DFT results

With MS2, we obtain for a tin atom occupying an indium lattice site (SnIn) (site 2 of 2) in indium gallium nitride In5GaN6 (P31m, No. 157) (1 in every 15 substituted) (remark: doubtful: it includes the strain energy of another functional's geometry) a substitution energy E_sub of 0.14 eV.
Calculations on a nickel atom occupying a rhodium lattice site (NiRh) in lithium rhodium hydride Li4RhH4 (I4/m, No. 87) (1 in every 4 substituted) with DFT (PBEsol) yield a substitution energy E_sub of 0.98 eV.